{"formula": "Sn2SiGe3", "sg": "P3m1", "xc": "PET-OMat-S (machine-learned potential)", "atomic volume [Å³/atom]": 27}
{"formula": "Al4Zn3Mg3N8", "sg": "#5", "xc": "r2SCAN", "remark": "doubtful: the cell and its end members may not have kept one structure", "energy relative to the composition-weighted average of Mg3Al2N4 and Zn3Al2N4 in their C2/c forms [meV per atom]": 25.95}
{"formula": "ScBi2SbSe2Te4", "sg": "#6", "xc": "MS2", "remark": "doubtful: it includes the strain energy of another functional's geometry", "heat of formation [eV atom⁻¹]": -0.5}
{"formula": "Ti2ZrN3", "sg": "#71", "case": "(010) slab, 4.4 Å thick", "xc": "PBE", "surface energy [J/m²]": 1.3}
{"formula": "AlGaIn2N4", "sg": "#82", "case": "neutral Ga-on-In antisite (site 1 of 2), supercell of 32 atoms", "xc": "PBE0@PBE", "calculated maximum gap around the Fermi energy [eV]": 2.744, "calculated E_LUMO − E_HOMO [eV]": 2.744}
{"formula": "thortveitite-type indium pyrosilicate", "case": "(110) slab, 10.5 Å thick", "xc": "PBE+D3", "calculated energy band gap [eV]": 2.0}
{"formula": "low quartz (silicon(IV) oxide)", "xc": "SevenNet-l3i5 (machine-learned potential)", "heat of formation [eV atom⁻¹]": -2.8, "measured": "formation enthalpy -910.94 kJ/mol, or -3.1471 eV/atom (alpha quartz)"}
{"formula": "Au", "sg": "Im-3m", "case": "neutral O interstitial, 32-atom cell", "xc": "PBE", "average DOS within approximately ±0.4 eV of the Fermi level [states/eV per atom]": 0.301}
{"formula": "SnGe3", "sg": "P3m1", "xc": "PBE", "average DOS within approximately ±0.4 eV of the Fermi level [states/eV per atom]": 0.122}
{"formula": "ordered Hf0.25Zr0.75N", "sg": "#187", "case": "(11-20) slab, 7.9 Å thick", "xc": "PBEsol", "average DOS within approximately ±0.2 eV of the Fermi level [states/eV per atom]": 0.584}
{"formula": "ordered Sc0.5Al0.5N", "sg": "#115", "xc": "PBE", "unit-cell parameter a [Å]": 3.280, "length of lattice vector c [Å]": 4.679}
{"formula": "AlInCu2O4", "sg": "#12", "xc": "SevenNet-l3i5 (machine-learned potential)", "Hill-averaged shear modulus GH [GPa]": 51.92, "Hill Young's modulus EH [GPa]": 139.4, "isotropic Poisson ratio (VRH)": 0.343, "longitudinal acoustic velocity (polycrystalline average) [km s⁻¹]": 6.181, "polycrystalline shear wave velocity [km s⁻¹]": 3.025, "elastic Debye temperature θD [K]": 439.7}